Computed values

Crystal  Theory  Remark  Standard deviation over sites of the lowest single-hop barrier (charge -1, H moves among the metals) [eV]
interstitial H in amorphous InGaZnO4  HISS  a learned potential made the glass; not checked against measurements; in r2SCAN it would probably ionise first at some sites  0.39